## a-InGaZnO (In:Ga:Zn = 1:2:1), In atom (with a share of the trapped electrons; neighbours O at 2.10, 2.16 and 2.35 Å; nearest metal Zn at 2.76 Å; 2.58 Å from the defect) at interstitial H (charge -1; as a hydroxyl; nearest metals Ga at 2.4 Å, Zn at 2.5 Å, Zn at 2.5 Å, In at 2.6 Å and Ga at 2.8 Å)
HSE06 on r²SCAN geometries results
remark: such values missed their lab check, which had only other elements; a learned potential made the glass; metals trap two of the electrons, and in HSE06 such forms are almost never as stable as charge +1
indium-115 quadrupolar coupling C_Q: 425 MHz
quadrupolar asymmetry: 0.82

## a-InGaZnO4 cooled at a rate of 270 × 10¹² K/s, Zn atom (neighbours O at 1.79, 1.84 and 2.07 Å; nearest metal In at 2.94 Å; 2.11 Å from the defect) at an O vacancy (charge +2; the missing O was bonded to 1 In, 1 Ga and 1 Zn; nearest metals Zn at 2.1 Å, In at 2.5 Å, Ga at 3.0 Å, Ga at 3.1 Å and Ga at 3.5 Å)
r2SCAN results
remark: not checked against measurements; a learned potential made the glass; without the cell's charged background, about 0.2 eV higher per unit of positive charge; with the core hole its sign may differ
ΔE_B(Zn 1s, initial state) with respect to the pristine-film Zn average: 1.17 eV
ΔE_B(Zn 1s, initial state) with respect to the same site in the defect-free cell: 1.51 eV